DFT results

r²SCAN run on UAuSb₂ (space group P4/nmm, No. 129) finished: average net Bader charge per U atom = 1.52 e, average net Bader charge per Au atom = -0.59 e, average net Bader charge per Sb atom = -0.47 e
r2SCAN+rVV10 run on Ca₄AsNTe (space group Cmcm, No. 63) finished: average net Bader charge per Ca atom = 1.41 e, average net Bader charge per As atom = -2.09 e, average net Bader charge per N atom = -2.02 e, average net Bader charge per Te atom = -1.55 e
r²SCAN run on Ag4SF2 (space group P21/m) finished: average net Bader charge per Ag atom = 0.54 e, average net Bader charge per S atom = -0.68 e, average net Bader charge per F atom = -0.74 e
r²SCAN run on potassium graphite (KC₈) finished: average net Bader charge per K atom = 0.82 e, average net Bader charge per C atom = -0.10 e
r²SCAN run on Ti6PdGe (space group Pm-3) finished: average net Bader charge per Ti atom = 0.71 e, average net Bader charge per Pd atom = -2.40 e, average net Bader charge per Ge atom = -1.84 e
r²SCAN run on GdGeSbO₆ (space group P312, No. 149) finished: average net Bader charge per Gd atom = 2.30 e, average net Bader charge per Ge atom = 2.54 e, average net Bader charge per Sb atom = 3.07 e, average net Bader charge per O atom = -1.32 e
r2SCAN+rVV10 run on (O2)Pd2(HF)2(HF2)F8 (space group P-1) finished: average net Bader charge per Pd atom = 1.90 e, average net Bader charge per O atom = 0.29 e, average net Bader charge per H atom = 0.75 e, average net Bader charge per F atom = -0.55 e
r²SCAN run on TlYP2S6 (space group P21) finished: average net Bader charge per Tl atom = 0.69 e, average net Bader charge per Y atom = 2.06 e, average net Bader charge per P atom = 1.39 e, average net Bader charge per S atom = -0.92 e
r²SCAN run on K₃Al(PO₄)₂ (space group C2/m, No. 12) finished: average net Bader charge per K atom = 0.86 e, average net Bader charge per Al atom = 2.63 e, average net Bader charge per P atom = 3.87 e, average net Bader charge per O atom = -1.62 e
r²SCAN run on Sr2AgSn5 (space group I4mm) finished: average net Bader charge per Sr atom = 1.36 e, average net Bader charge per Ag atom = -0.59 e, average net Bader charge per Sn atom = -0.43 e
r²SCAN run on Er₂O₂S (space group P-3m1, No. 164) finished: average net Bader charge per Er atom = 2.12 e, average net Bader charge per O atom = -1.42 e, average net Bader charge per S atom = -1.40 e
r²SCAN run on CeNiBiH2 (space group P63/mmc) finished: average net Bader charge per Ce atom = 1.58 e, average net Bader charge per Ni atom = -0.20 e, average net Bader charge per Bi atom = -0.51 e, average net Bader charge per H atom = -0.44 e